Computed values

We ran one-shot HSE06 on r2SCAN+rVV10 orbitals and geometries on a free-standing (111) film of 5 cation layers cut from polar orthorhombic (Pca21) HfO2 (polar axis c, at -1.5% biaxial strain, bare) (remark: not checked against measurements; the k-mesh can miss a band edge) and found that its IE (positive polar face) is 5.71 eV, its ionization energy of the negative polar surface is 8.16 eV, its EA (positive polar face) is 1.69 eV, its E_vac − E_CBM at the negative polar face is 4.14 eV and its calculated band gap Eg (counting any surface states) is 4.02 eV.

When a free-standing (001) slab of monoclinic (P21/c) Hf₀.₅Zr₀.₅O₂ with 6 cation layers (Hf and Zr on alternating planes, each surface covered with 2 HCl per 27 Å² cell) is calculated with r2SCAN+rVV10 (remark: not checked against measurements; sensitive to the arrangement of H; the k-mesh can miss a band edge), the ionisation energy on the higher-vacuum-level side is 8.16 eV, the ionisation potential referenced to the lower of the two faces' vacuum levels is 7.99 eV, the electron affinity referenced to the higher of the slab's two vacuum levels is 4.67 eV, the electron affinity (EA) on the lower-vacuum-level side is 4.51 eV and the calculated band gap Eg (counting any surface states) is 3.49 eV.

When a free-standing ZrO₂ slab (parent phase: polar orthorhombic Pca21, orientation: (110), cation layers: 8) (polarization axis c, lattice free to relax in plane, areas based on the as-cleaved geometry, adsorbate-free) is calculated with HSE06 on r2SCAN+rVV10 geometries (remark: not checked against measurements; the k-mesh can miss a band edge), the average ionization potential of the two surfaces is 6.61 eV, the mean electron affinity of the two faces is 1.48 eV and the calculated band gap Eg (counting any surface states) is 5.12 eV.